First-principles data

With PET-OMATPES, in a cluster expansion on structures that the potential relaxed and DFT didn't, we obtain for lutetium vanadium antimonide (Lu6VSb2) (#189) (pair: Sb V) (remark: or higher) a disordering temperature T_dis (MLIP-CE) of 4000 K and a temperature of complete disorder from a cluster expansion fitted to a machine-learned potential of 4000 K.